With r2SCAN, we obtain for a Ga atom (bonded to 4 O; 3.16 Å from the defect) at an O vacancy (charge +2; the missing O was bonded to 2 Ga and 1 Zn; nearest metals Ga at 1.9 Å, Ga at 2.0 Å, Zn at 2.2 Å, Zn at 3.1 Å and Ga at 3.2 Å) in Ga-Zn-O in the amorphous phase (Ga:Zn at. ratio 1:1) (remark: not checked against measurements; a learned potential made the glass; without the cell's charged background, about 0.2 eV higher per unit of positive charge; with the core hole its sign may differ) an initial-state contribution to the Ga 1s binding energy shift from the average over Ga atoms in the defect-free film of 0.48 eV and an initial-state Ga 1s core-level binding energy shift relative to the same atom in the defect-free structure of 0.55 eV.

With harmonic transition-state theory on r2SCAN+rVV10//rev-vdW-DF2, we obtain for the reaction CH2CHCHN(CH2)CH2* → CH2NCH2* + CH2CHCH* on Si-terminated NiSi2(111) (remark: the same calculation in rev-vdW-DF2 missed its lab check on barriers) a log10(k1/s⁻¹), forward step, T = 200 °C of -1.4, a log10(k1/s⁻¹), forward step, T = 300 °C of 1.3, a log10(k1/s⁻¹), forward step, T = 400 °C of 3.1 and a base-10 logarithm of the per-site reverse rate constant in s⁻¹ at 300 °C and unit coverages of -1.2.

With PBE0-D3(BJ) on r2SCAN+rVV10 geometries, we obtain for the reaction Na-O + H2O → Na-OH + H-O of one molecule with one Na-O bond in Na₂Si₂O₅ (amorphous) (at one 2.48 Å bond chosen for a low-lying TS, where the attacked Na has 4 O neighbors and the leaving O has 1 Si and 3 Na, at 96°, 120° and 121° to the bond) (remark: barely checked against measurements; a learned potential made the glass; other bonds change too; probably about 0.2 eV too low, to judge by coupled cluster on molecules; the search is unsure in glasses with a metal; leaves out any barrier to the bond's final parting; includes a lasting rearrangement of the glass) a transition-state energy relative to the gas-phase molecule and pristine glass of -0.63 eV.

Calculations on the reaction MoO2Cl2 → MoOCl2* + O* at a full inhibitor layer of hexanethiol (bound by HexSH → C6H13* + S* + ½ H2; 2.6 per nm²) on clean (110) surface of molybdenum (1.54 nm² surface unit cell, gas-phase pressure of 10 Pa) with transition-state theory on optB88-vdW//r2SCAN+rVV10 (remark: not checked against measurements; from a constrained structure, not a true saddle; other bonds change too; the inhibitors move aside, over an unknown barrier; with estimated vibrations) yield a log10 of the forward rate constant from the adsorbed state (s⁻¹) at 400 °C of 13.1, a log10 of the rate constant of the reverse reaction in s⁻¹ at 400 °C of 12.2 and a log10(r_fwd / s⁻¹) per site at 400 °C, reverse reaction neglected of 4.2.

With r2SCAN+rVV10, we obtain for the reaction SiH2(g) + H* → SiH3* (insertion in a surface bond) at a surface Ga atom on H-covered GaN(0001) (H on three top atoms in four, 1.05 nm² cell) (remark: not checked against measurements; a structure isn't fully relaxed) an adsorption energy before reaction (negative if bound) of -1.88 eV and an energy change on going from the separated reactants to the product of -2.98 eV.

Calculations on O vacancy near the amorphous Al₂O₃/amorphous InGa₃Zn₂O₈ interface (0.7 Å deep in a-Al₂O₃ from interface 1, bonded to 3 Al, for EF at the valence band edge of a-InGa₃Zn₂O₈ and O₂ molecules as the reservoir) with HISS (remark: one site in one model; not checked against measurements) yield an E^f (q = +1) of 2.88 eV and an E^f (q = 0) of 6.96 eV.

With PBEsol, we obtain for a 2-atom Ta cluster on bare tetragonal W2N(001), of the β-Mo2N type (remark: the surface is metastable, as it has a lower form; the same calculation in r2SCAN+rVV10 missed its lab check; reactions weren't searched for, so a lower one may exist) an energy of the surface-bond-breaking configuration relative to the lowest-energy intact configuration of -1.44 eV.

With rev-vdW-DF2, we obtain for the reaction of gaseous NbCl₅ with 13/4 SiH₃N(CH₃)₂(g) to give solid NbSi₂, 5/4 SiCl₄(g), 13/4 CH₃NCH₂(g) and 13/2 H₂(g) (remark: this method missed its lab check, putting depositions too far uphill) a reaction energy (electronic) of 2.38 eV, a reaction free energy ΔG(T = 200 °C, pi = 1 bar for each gas) of -2.10 eV, a reaction free energy ΔG(T = 300 °C, pi = 1 bar for each gas) of -2.87 eV and a reaction free energy ΔG(T = 400 °C, pi = 1 bar for each gas) of -3.66 eV.

Calculations on the gas-phase reaction CuCl → Cu + Cl with r2SCAN-D4//PBE0-D3(BJ) yield a BDE at 298 K of 372.9 kJ/mol.

With PBE0-D3(BJ)/SMD//B3LYP-D4, we obtain for Si–O bond cleavage in Si(OH)₃-OSiH₃ (SiO₂ cluster model) by HF with HCl in aqueous solution (3 extra explicit H2O, [preassociated etchant] = 1 M, associative alternative to the lowest-energy path found) (remark: this method missed its lab check) an activation free energy at 25 °C (largest rise from the reactants or any earlier minimum) of 63.9 kJ/mol.

Calculations on the (Cl_O–Va_O) defect complex in α-Al₂O₃ (space group R3̄c) (lowest-energy structure taken separately for each charge) with HSE06 (remark: not checked against measurements) yield a defect relaxation volume for q = 0 of 13.9 Å³.

With HSE06, we obtain for scandium-doped wurtzite AlN (20.8% of cation sites) (unstressed, disorder represented by a single Al₃₈Sc₁₀N₄₈ quasirandom cell) a lattice constant a of 3.200 Å and a c-axis lattice parameter of 5.002 Å.

Calculations on the aqueous reaction H8N4Si2 (SMILES N[Si]1(N)N[SiH2]N1) + H2O → Si(OH)(NH2)2(NHSiH2NH2) (undissociated molecules at 1 mol/L in pure water, no explicit solvent) with PBE0-D3(BJ)/SMD//B3LYP-D4 (remark: checked against only a few measurements) yield a Gibbs free energy of reaction at 25 °C of -86.2 kJ/mol.

With rev-vdW-DF2, we obtain for the reaction Al(CH2CHCH2)(N(CH3)2)2* → Al(CH2CHCH2)(N(CH3)2)* + N(CH3)2* on Al/Co-terminated CoAl(110) (remark: this method missed its lab check; the program warned about an electronic state) an Ea from the adsorbed reactant of 0.56 eV.

With r2SCAN+rVV10, we obtain for a wurtzite-type Al₀.₆₇Sc₀.₃₃N(0001) capacitor with N-terminated VN(111) electrodes at zero bias (abrupt single-domain model, film of 8 cation layers, zigzag-chain ordering of the minority cation, NaCl-type VN coherently strained to the film, at the interface where P points from the film into the electrode) (remark: not checked against measurements; an electrode reconstructed) an area-normalised count of contacts from film aluminum to electrode vanadium of 3.6 per nm², a length of the shortest contact between aluminum in the film and vanadium in the electrode of 3.10 Å, an avg. contact length, film Al to electrode V of 3.10 Å, an area-normalised count of contacts from film scandium to electrode vanadium of 10.9 per nm², a length of the shortest contact between scandium in the film and vanadium in the electrode of 3.27 Å and an avg. contact length, film Sc to electrode V of 3.28 Å.

Calculations on an isolated pair of neutral Si and S atoms (lowest electronic state found, spin-unrestricted) with scalar-relativistic r2SCAN yield a ⟨S²⟩ value at R = 1.5 Å of 0.00 and a ⟨S²⟩ value at R = 1.6 Å of 0.00.

Calculations on yttrium-doped wurtzite Al₀.₈₃Sc₀.₁₇N (12.5% of cation sites) (no applied stress, one quasirandom Al₃₄Sc₈Y₆N₄₈ supercell, single-domain homogeneous reversal by way of the h-BN-type structure) with r2SCAN yield a half of the polarisation reversal 2P_s along the c-axis of 110.9 μC/cm².

Calculations on a Zn atom (bonded to 4 O; 3.95 Å from the defect) at interstitial H (charge +1; as a hydroxyl; nearest metals Ga at 2.4 Å, Ga at 2.5 Å, In at 2.5 Å, In at 2.6 Å and Zn at 3.3 Å) in a-InGaZnO₄ with r2SCAN (remark: such values missed their lab check; a learned potential made the glass) yield a ⁶⁷Zn quadrupole coupling constant (C_Q) of -13.0 MHz and a quadrupolar asymmetry of 0.68.

With HSE06 on r2SCAN geometries, we obtain for Ia-3 In₂O₃ containing 1.9×10²¹ Al atoms/cm³ in place of 6.25% of the In atoms (charge-neutral periodic doping, site bonded to 6 oxygen atoms, cell fixed to the undoped r2SCAN lattice, dopant site symmetry -3, no spin-orbit interaction) (remark: not checked against measurements; another form is close in energy, and other methods may prefer it) a v_doped/v_undoped (conduction band velocity, supercell folding corrected, at the filling level for one electron per dopant) of 0.97, a spectral weight of the unfolded conduction band at the level corresponding to one electron per dopant of 97 %, an Al character of the CB (at EF for 1 e⁻ per dopant) of 0.9 % and a pre-doping CB weight on the replaced atom at EF for 1 e⁻ per dopant of 3.4 %.

With r2SCAN-D4/SMD//B3LYP-D4, we obtain for the aqueous cleavage of the Si-N bond of SiF3-N(SiH3)2 (a cluster model of silicon nitride) by NH2O⁻ (3 further explicit waters, etchant at 1 mol/L, associative path) (remark: this method missed its lab check; the change with temperature is unreliable; rough, as its top isn't a saddle; ωB97M-V's Si-N barriers are far below those from measured etch rates) a log10 of the per-bond transition state theory rate in s⁻¹ at 80 °C in 1 M etchant of -30.0.

With HSE06-D3(BJ)//r2SCAN+rVV10 with a CCSD(T) cluster correction, we obtain for the etch step (*O)SiF3 + H2O(g) → *OH + SiF3(OH)(g) (H2O breaking the last Si-O back bond; once the site has reacted with 1 HF) on SiO₂ (amorphous, F coverage 4.1 nm⁻²) (Si site with initial Si-F bond lengths of 1.56, 1.57 and 1.57 Å and Si-O of 1.61 Å, cleavage of the 1.61 Å bond, 1.45 nm² surface cell) (remark: r2SCAN+rVV10 missed its lab check on barriers; one patch of a glass that a learned potential made; one site of one small amorphous model; the surface is metastable, as it has a lower form) a forward barrier from the adsorbed state of 1.11 eV, an energy of the transition state with respect to the infinitely separated reactants of 0.84 eV, a transition-state energy relative to the adsorbed products of 1.32 eV and a maximum energy increase from any state to any later state along the reaction path, counting desorption of 1.11 eV.

Calculations on a single K atom adsorbed on a suspended 2H-WS₂ monolayer with r2SCAN+rVV10 yield a stable charge state at midgap Fermi level of 1 e.

Calculations on Sc on Ge's site in GeSi3 (space group P-4m2) (an ordered alloy) with r2SCAN with HSE06 band edges (remark: less sure for a partly filled d or f shell; a charge may not be stable; this method missed its lab check) yield a (0/1+) defect level above the top of the valence band of 0.18 eV, a (0/1+) defect level below the bottom of the conduction band of 0.75 eV, a (1−/0) defect level above the top of the valence band of 0.35 eV and a (1−/0) defect level below the bottom of the conduction band of 0.57 eV.

With CCSD(T)//ωB97X-D3(BJ), we obtain for the electron-attachment-induced cleavage of vapor-phase AlCl₃(OH₂) into neutral AlCl₂(OH₂) and the atomic chlorine anion (remark: not checked against measurements) a 0 K thermochemical threshold energy of 1.74 eV.